phonons alone in r2SCAN, at 300 K gives Mg2Ni9Ga8 (space group P6/mmm, #191) an electron λ_mfp (300 K, r2SCAN) of 20.0 nm.

r2SCAN predicts that TaW2 (space group I4/mmm, #139) has a volume per atom of 16 Å³ per atom.